First-principles data

With r2SCAN, we obtain for ordered Zr0.75Hf0.25 (space group Pm-3m, cubic) an electronic DOS in a window of about ±0.2 eV centered on the Fermi energy of 1.397 states/eV per atom, an average electron speed at the Fermi level of 4.497 10⁵ m/s, a free-carrier plasma energy averaged over all directions of 6.096 eV and an orientationally averaged ρλ figure of merit of 6.694 10⁻¹⁶ Ω m².